## [Ge(H$_3$SiO$_4$)(H$_2$O)$_3$]+ (solvent: water), seesaw, singlet, ligand bound by 1 O, protonated at O ×3; ligand, in any protonation state: silicate
B3LYP-D4/C-PCM with no outer waters results
bond length from Ge to the ligand's O: 1.841 Å
shortest bond length from Ge to water: 2.116 Å
longest bond length from Ge to water: 2.649 Å